DFT results

| Crystal | Symmetry | Method | Result |
|---|---|---|---|
| monoclinic Ir2Ru6Cr | No. 12 | DFT-r2SCAN | nearest-neighbour spacing d(Ru–Ru) 2.61 Å; distance between the nearest chromium and iridium atoms 2.65 Å; distance between the nearest chromium and ruthenium atoms 2.65 Å |
| monoclinic NbPuBa2O6 | No. 12 | r2SCAN+U | distance between the nearest niobium and oxygen atoms 2.00 Å; distance between the nearest plutonium and oxygen atoms 2.32 Å; distance between the nearest barium and oxygen atoms 2.73 Å |
| In12SnBi7 | R-3 | r2SCAN+rVV10 | distance between the nearest indium and bismuth atoms 3.09 Å; nearest-neighbour spacing d(In–In) 3.12 Å; distance between the nearest tin and bismuth atoms 3.19 Å |
| Am3NbO7 | P-1 | DFT-r2SCAN | distance between the nearest niobium and oxygen atoms 1.98 Å; distance between the nearest americium and oxygen atoms 2.22 Å |